When Mg2CdSc6In3 (space group C2/m) ((100) plane strained biaxially by +2.4%) is calculated with r²SCAN, the density of states N(E) averaged over approximately E_F ± 0.4 eV is 0.817 states/eV per atom, the E_strained − E_unstrained is 7.549 meV/atom and the average in-plane stress (tensile positive) is 1.708 GPa.
When Cd2HgBe2S5 (space group R3m) is calculated with SevenNet-0+D3(BJ) (machine-learned potential), the cell volume per atom is 20.6 Å³ per atom.
We ran rVV10 on SnSSe (space group P3m1) (remark: without LO-TO splitting) and found that its highest Γ-point phonon frequency is 307 1/cm.
We ran SevenNet-l3i5 (machine-learned potential) on ZrTiGe (space group I4/mmm) and found that its formation energy from the elements is -0.77 eV/atom.
We ran EV93 on BaSrCdMoO6 (space group F-43m) (same cell size and shape as BaSrZnMoO6) and found that its calculated band-gap energy is 2.20 eV.
We ran MACE-MPA-0 (machine-learned potential) on VRu2 (space group Immm) (+0.8% biaxial strain in the (100) plane) and found that its min. optical phonon freq. at Γ (imag. as negative) is 48.04 1/cm.
When ZrV2Ru3 (space group P4/mmm) is calculated with HSE06, the calculated band-gap energy is 0.00 eV.
When RuN2 (space group Pnnm) (at 6 GPa) is calculated with PBEsol+DMFT, the largest lasting magnetic moment of any d shell in the paramagnetic regime is 0.118 μ_B, the max. d-shell μ_inst is 1.462 μ_B and the m*/m_band is 1.170.
We ran HSE06 on Rb3AuBr2 (space group I4/mmm) (on the lattice of Rb3AuI2) and found that its avg. NN distance r_NN is 3.619 angstrom and its average Br-site bond length (6 nearest neighbors) is 3.673 angstrom.
When Ti5MoAl2C4 (space group P-3m1) is calculated with MACE-MPA-0 (machine-learned potential) (remark: without LO-TO splitting), the highest Γ-point phonon frequency is 657 1/cm.
When Pt2Cu2AsPS4 (space group Cm) is calculated with HISS, the cell volume per atom is 16.8 Å³ per atom.
When Cu2GaBTe4 (space group I-4) (+1% uniaxial strain along [100]) is calculated with PBEsol (remark: doubtful), the low-frequency dielectric constant is 14.4.
When ordered Zr0.5Ti1.5N2O (space group Cm) is calculated with LDA (remark: doubtful), the CBM effective mass is 0.70 m_e.
When Sr2MnPbTe4 (space group P2/m) (on the lattice of Sr2CaPbTe4) is calculated with r²SCAN, the total magnetic moment per atom is 0.62 μB per atom.
When IrPO4 (space group I41md) is calculated with r2SCAN+rVV10, the direction-averaged hole mass m_h (harmonic mean) is 1.916 m_e.
We ran PET-OMAD-S (machine-learned potential) on ScAl3B8 (space group P6/mmm) and found that its formation energy from the elements is -0.27 eV/atom.
We ran PBEsol+SOC on YbCo2 (space group Fd-3m) (+3% biaxial strain in the (001) plane, other dimensions held) (remark: 4f moments left out) and found that its density of states N(E) averaged over approximately E_F ± 0.2 eV is 1.329 states/eV per atom, its maximum site-projected spin moment is 1.433 μ_B and its maximum absolute m_orb over all atomic sites is 0.116 μ_B.
We ran vdW-DF3-opt1 on SrTiPt2Al (space group I-4m2) and found that its cell volume per atom is 20.0 Å³ per atom.
We ran HISS on SrNb2Pt2 (space group I4/mmm) and found that its cell volume per atom is 21.4 Å³ per atom.
When ordered KNa0.5Li0.5Te0.5Se0.5 (space group I212121) is calculated with HSE06, the calculated band-gap energy is 3.10 eV.
We ran GW (G₀W₀@HSE06) on H2HgF4 (space group C2/m) (pressurized to 1.5 GPa) and found that its calculated E_g^dir is 6.516 eV.
We ran optB88-vdW on Ta4AuIn3 (space group P4/mmm) and found that its density of states N(E) averaged over approximately E_F ± 0.2 eV is 0.574 states/eV per atom.
When Ti4C2AsSe (space group P-6m2) is calculated with r2SCAN+SOC, the cell volume per atom is 13.3 Å³ per atom.
We ran r2SCAN+SOC on ordered Mg0.5Zn0.5GeAs2 (space group I-4) and found that its CBM effective mass is 0.06 m_e.